Simulation summary

amorphous In-Zn oxide (In:Zn = 2:1), In atom (bonded to 5 O; to 6 O without the defect; 2.58 Å from the defect) at an O vacancy holding one H (charge +1; as H on metal; the missing O was bonded to 2 In and 2 Zn; nearest metals Zn at 2.2 Å, Zn at 2.3 Å, In at 2.3 Å, In at 2.6 Å and In at 3.0 Å)
functional: LAK on r2SCAN geometries
remark: such values missed their lab check, which had only other elements; a learned potential made the glass; the sign means little, as η is near 1
quadrupole coupling C_Q of ¹¹⁵In: 248 MHz

Ta3N5 (space group Cmcm), Pd on Ta's site, on the 4c site with 6 N neighbours at a mean 2.08 Å
functional: r²SCAN
distance from the Pd atom to its nearest neighbour, N (charge -3): 1.95 Å
displacement of the Pd atom from the lattice site (charge -3): 0.23 Å
distance from the Pd atom to its nearest neighbour, N (charge -5): 2.05 Å
displacement of the Pd atom from the lattice site (charge -5): 1.27 Å